Calculated properties

We ran DFT (PBEsol) on adsorbed atomic H on the (111) surface of Ir (space group Fm-3m) (unreconstructed, with the B step (close-packed, with a triangular microfacet), on the vicinal (332) surface with terraces 12.5 Å wide, one H per 8.1 Å of step, with H at the step, bonded to 2 Ir of the step's edge) (remark: not checked against measurements) and found that its energy relative to its best terrace site is -0.14 eV.